{"formula": "KAu2Bi4", "sg": "P42/mnm, no. 136", "xc": "r2SCAN+rVV10", "shear modulus [GPa]": 14, "Young's modulus of elasticity [GPa]": 38}
{"formula": "ScAuSi", "sg": "P-6m2", "xc": "r2SCAN+rVV10", "crystal density [g/cm^3]": 8.54, "ΔE vs. competing phases [meV atom⁻¹]": -59, "E_coh per atom [eV per atom]": 5.09, "total DOS at the Fermi energy [per eV per atom]": 0.12}
{"formula": "Ba3Ho2O5Cl2", "sg": "I4/mmm, no. 139", "xc": "r²SCAN", "ΔE_f [eV per atom]": -3.35}
{"formula": "Rh18Zn11B8", "sg": "P4/mbm, no. 127", "xc": "r²SCAN", "shear modulus [GPa]": 86, "Young's modulus of elasticity [GPa]": 228}